DFT results

Within r2SCAN+rVV10, the GaN(0001) surface precovered with 3/4 ML OH and 1/4 ML H2O atop Ga, with 7.6 HCl per nm² then adsorbed (1.05 nm² slab cell) (remark: a rebuilt layer, which a real surface needn't reach; from a provisional projection; the polar slab has an unscreened field; the starting surface has a lower form) is found to have a mean ICOHP per Cl–Ga bond, added Cl with 1 Ga neighbours of -6.75 eV and a mean BO(Cl–Ga) by ICOBI, added Cl bonded to 1 Ga of 0.85.
initially unpassivated GaAs(110) with chlorine adsorbed to an areal density of 3.0 atoms/nm² (1.35 nm² slab cell) was studied in r2SCAN+rVV10 (remark: a rebuilt layer, which a real surface needn't reach; from a provisional projection), where its mean ICOHP per Cl–Ga bond, added Cl with 2 Ga neighbours equals -3.82 eV and its mean BO(Cl–Ga) by ICOBI, added Cl bonded to 2 Ga equals 0.53.